Calculated properties

crystal  space group  case  functional  remark  result
ordered Sn<sub>0.5</sub>Ge<sub>2.5</sub>N<sub>4</sub>  R-3m, no. 166  -  DFT-r2SCAN  doubtful: it includes the strain energy of another functional's geometry  formation energy from the elements 0.02 eV atom⁻¹
NbW  Cmmm  at 12 GPa  PET-OMat-S (machine-learned potential)  -  cell volume per atom 16.3 Å³/atom